Computed values

We ran an optimally tuned hybrid (PBE-based, with a spin-orbit correction) on gamma-CuCl and found that its excess of the minimum direct energy gap over Eg as predicted by the optimally tuned hybrid is 0.00 eV.

When SmFe₂H₆ (P6/mmm, hexagonal) is calculated with r2SCAN, the bulk modulus B0 is 103 GPa.